First-principles data

According to r²SCAN, substitutional W on the Ga site in monoclinic Ga2O3 (on the Ga site with 6 O neighbours at a mean 2.00 Å, net spin 2 μB at charge +1 and 3 μB at charge 0) (remark: one charge would lose its carrier to a band; the host also self-traps holes; such values missed their lab check) has an emission width at 0 K (hole capture at charge 0) of 0.52 eV.